Calculated properties

Formula, System, Theory, Remark, Zero-point correction to the energy of the molecule beside the bond before it reacts (relative to the free gas and the empty glass) [eV], Zero-point correction to the reaction energy (from the free gas and the empty glass) [eV]
glassy GeSe2, "reaction Ge-Se + H2O → Ge-OH + H-Se of one molecule with one Ge-Se bond, one bond selected for low ETS, r = 2.34 Å, CN(attacked Ge) = 4 Se, CN(leaving Se) = 2 Ge, θ(Ge–Se–Ge) = 103°", r2SCAN+rVV10, a learned potential made the glass, 0.08, -0.02